Simulation summary

r2SCAN gives Ag₂HSeI (#11) (remark: doubtful) an ε_∞ (isotropic average) of 5.375 and an orientationally averaged refractive index in the long-wavelength limit of 2.318.
PET-OMat-S (machine-learned potential) predicts that Mg₅ZnO₆ (#187) (pressure: 8 GPa) has an isotropic average of the lattice thermal conductivity tensor at 300 K of 34.53 W/mK, a phonon thermal conductivity perpendicular to the c-axis at 300 K of 31.22 W/mK, a lattice thermal conductivity parallel to c (300 K) of 41.15 W/mK and a κ_l,avg (300 K, no isotope scattering) of 36.32 W/mK.
DD-r²SCANH predicts that Si2N2O (Cmc21) (-1.6% biaxial strain in the (100) plane) has a calculated bandgap energy of 8.3 eV.
PBEsol gives NaMg₂InSe₄ (#121) an average electron effective mass of 0.20 m_0.
HSE06 predicts that SnGe₂Si₅ (#156) has a formation energy from the elements of 0.1 eV atom⁻¹.
MACE-MPA-0 (machine-learned potential) gives AgCNS (#58) ((001)-plane biaxial strain: +1.5%) a strain-induced change in total energy of 0.881 meV per atom and an average in-plane normal stress (+ tensile, − compressive) of 0.413 GPa.
rev-vdW-DF2 gives Ba2Ca2IBr7 (Cm) a calculated E_g^dir of 3.435 eV.
HSE06 predicts that Ti₂MoAlN₂ (#44) has a formation energy from the elements of -0.8 eV atom⁻¹.
r2SCAN predicts that CrCo₃ (#221) has a softest optical mode frequency at q = 0 (negative if unstable) of 189.2 cm-1.
r2SCAN gives Mg₃Rh₂CuIn₃ (#189) an atomic volume of 17 Å^3/atom.
HSE06+D3(BJ) predicts that Ge2SSeTe2 (P3m1) has a formation energy from the elements of -0.1 eV atom⁻¹.
r2SCAN gives NaLiSe₂ (#187) a ρ of 3.369 g/cm³, an average nearest-neighbor distance ⟨d_NN⟩ of 2.650 Å, a lattice parameter a of 4.351 Å, a c-axis lattice parameter of 5.648 Å and an average distance from the Se site to its first coordination shell of 2.412 Å.
r2SCAN predicts that CdTe (#160) has a softest optical mode frequency at q = 0 (negative if unstable) of 18.62 cm-1.
SCAN+rVV10 gives Na₂ZnSiS₂Se₂ (#42) (under biaxial strain of +2.4% in the (010) plane, other dimensions fixed) a strain-induced change in total energy of 8.909 meV per atom and an average in-plane normal stress (+ tensile, − compressive) of 2.420 GPa.
PBEsol predicts that Cd₂Zn₃S₂Te₃ (#160) ((0001)-plane biaxial strain: +0.8%) (remark: doubtful: the gap is so narrow that the bands may be crossed or inverted) has a calculated E_g^dir of 0.103 eV.
r2SCAN predicts that VWCN (#156) (uniaxially strained by +0.8% along [112̄0]) (remark: doubtful: the differences between the cells may be largely numerical noise or rounding) has a direction-averaged Drude plasma frequency of 1.926 eV and a directionally averaged resistivity–mean free path product of 41.85 10⁻¹⁶ Ω m².